Calculated properties

r2SCAN+rVV10 predicts that a Hf atom (bonded to 4 N, and to 2 Al of the surface) of intact adsorbed Hf(NEtMe)4 on bare Al(111) surface (coverage = 0.69/nm2) has a shortest bond length Hf-N of 2.02 Å, a longest bond length Hf-N of 2.37 Å, a shortest bond length Hf-Al (to the surface) of 3.23 Å, a longest bond length Hf-Al (to the surface) of 3.25 Å and a height above the adsorbate-free surface's top heavy atom of 3.0 Å.